According to r2SCAN+rVV10, the reaction B2H6(g) → BH3* + BH3(g) (dissociative adsorption; one BH3 stays on the Ga atom) at the two atoms of one dimer (bare Ge and bare Ga) on otherwise H-terminated Ge(001)-(2×1) (surface cell area 2.56 nm²) (remark: the saddle covers only part of the step) has a R(B-Ga) in the transition-state geometry, new bond of 2.44 Å, a R(B-B) in the transition-state geometry, bond broken of 1.92 Å, a R(B-H) in the transition-state geometry, shorter of the two bonds broken of 1.34 Å, a R(B-H) in the transition-state geometry, longer of the two bonds broken of 1.82 Å and a lower bound on ν_imag at the transition state of 330 cm^-1.